Simulation summary

Calculations on CdPb2Hg3S3Se3 [P31m] with PET-OMat-S (machine-learned potential) (remark: doubtful: the cell and its end members may not have kept one structure) yield a mixing enthalpy with respect to P3m1 CdHgSSe and P3m1 PbHgSSe of 2.321 meV/atom.